Simulation summary

TaNbS3Se (No. 156), neutral C_{i}, 24-atom cell by optB88-vdW (remark: doubtful) -> N(E) within ~0.4 eV of EF 0.540 states/eV per atom
Pb3Si2C3, As_{Pb} (next to 1 C) in a sheet, 16.7% As by PBE -> N(E) within ~0.4 eV of EF 0.190 states/eV per atom
TiHfCN (No. 160), neutral Va_{C}, 28-atom cell by PBEsol -> N(E) within ~0.4 eV of EF 0.306 states/eV per atom
LaRhAs (No. 109), Si_{As}, 10% Si by r²SCAN -> N(E) within ~0.4 eV of EF 0.548 states/eV per atom
TiMo2ReS8 (No. 25), N_{S} (next to 2 Mo and 1 Ti), 1 in 16 by PBE+D3(BJ) -> N(E) within ~0.4 eV of EF 0.454 states/eV per atom
ZrNbO4 (No. 115), neutral Nb_{Zr}, 24-atom cell by LDA (remark: doubtful) -> N(E) within ~0.4 eV of EF 0.642 states/eV per atom
ZnAl6 (No. 166) by r²SCAN -> N(E) within ~0.4 eV of EF 0.341 states/eV per atom
NbV3O8 (C222) by PBE+U -> N(E) within ~0.4 eV of EF 0.157 states/eV per atom, spin polarisation in the vicinity of the Fermi level 100 %, largest local magnetic moment (spin contribution) 1.411 Bohr magnetons
ordered SnS1.5Te0.5 (No. 156), Sb_{Te}, 1 in 4 by PBE+D3(BJ) -> N(E) within ~0.4 eV of EF 0.283 states/eV per atom
Ta2Nb2TiC5 (No. 8), neutral Va_{C} (site 4 of 5), 30-atom cell by PBE -> N(E) within ~0.4 eV of EF 0.327 states/eV per atom
TaSiC2 (No. 160), neutral H_{i}, 28-atom cell by r²SCAN -> N(E) within ~0.4 eV of EF 0.291 states/eV per atom
ordered Hf0.75Ti0.25N (No. 221), neutral H_{i}, 32-atom cell by r²SCAN -> N(E) within ~0.4 eV of EF 0.344 states/eV per atom
HfZrNbN3 (No. 44), Ta_{Nb}, 20% Ta by r²SCAN -> N(E) within ~0.4 eV of EF 0.320 states/eV per atom
K2WBr2Cl4 (No. 139) by PBE (remark: doubtful) -> N(E) within ~0.4 eV of EF 0.773 states/eV per atom
Ti2BSn (P63/mmc) by PBE -> N(E) within ~0.4 eV of EF 0.378 states/eV per atom
Hf5Zr2N7 (No. 71) by LDA -> N(E) within ~0.4 eV of EF 0.303 states/eV per atom
Hf2TiWSi8 (No. 21) by LDA -> N(E) within ~0.4 eV of EF 0.307 states/eV per atom
GeSi2C2 (No. 160), In_{Si} (next to 3 C), 25% In by GFN1-xTB (tight binding) -> N(E) within ~0.4 eV of EF 0.227 states/eV per atom
WSiGe (No. 59) by PBEsol -> N(E) within ~0.4 eV of EF 0.218 states/eV per atom
Co2Ni2SiGe (Pm), Pt substituting for Ni (next to 5 Co, 2 Ge, 3 Ni and 3 Si), 25% Pt by PBE -> N(E) within ~0.4 eV of EF 0.712 states/eV per atom, spin polarisation in the vicinity of the Fermi level -26.24 %, net spin magnetization integrated over the cell 1.941 Bohr magnetons, largest local magnetic moment (spin contribution) 0.612 Bohr magnetons
TaMoS2Se2 (No. 187), Fe_{Ta}, 1 in 4 by LDA -> N(E) within ~0.4 eV of EF 0.256 states/eV per atom
Pd3Ni4Ge4Si (No. 42) by SCAN -> N(E) within ~0.4 eV of EF 0.398 states/eV per atom
Nb6AlIn (Pm-3) by revPBE -> N(E) within ~0.4 eV of EF 1.248 states/eV per atom
HfW3Al2C2 (No. 156), neutral Hf_{W} (site 3 of 3), 32-atom cell by PBE -> N(E) within ~0.4 eV of EF 0.428 states/eV per atom
bcc barium, La_{Ba}, 1 in 32 by r²SCAN -> N(E) within ~0.4 eV of EF 1.305 states/eV per atom
TiAl (Pmmm), Zn substituting for Ti (next to 5 Al and 7 Ti), 16.7% Zn by LDA -> N(E) within ~0.4 eV of EF 0.841 states/eV per atom
AlB2-type vanadium diboride, C_{B}, 1 in 16 by PBEsol -> N(E) within ~0.4 eV of EF 0.426 states/eV per atom
MgAl3 (No. 194) by PBEsol -> N(E) within ~0.4 eV of EF 0.394 states/eV per atom, highest Γ-point phonon frequency of the simulation cell 315.0 cm^-1, alloy formation energy referenced to the P63/mmc phases of magnesium and aluminum 2.519 meV per atom
ScGeSi (F222) by PBE -> N(E) within ~0.4 eV of EF 0.437 states/eV per atom
Ta2Nb4C3 (No. 12), neutral Va_{Nb} (site 2 of 2), 27-atom cell by PBE -> N(E) within ~0.4 eV of EF 0.523 states/eV per atom
SnMoS2Se2 (No. 156), neutral Va_{Mo} (site 2 of 2), 36-atom cell by rSCAN -> N(E) within ~0.4 eV of EF 0.309 states/eV per atom
TaWMo2P4 (No. 25), B_{P} (next to 2 Mo and 4 Ta), 6.25% B by PBEsol -> N(E) within ~0.4 eV of EF 0.360 states/eV per atom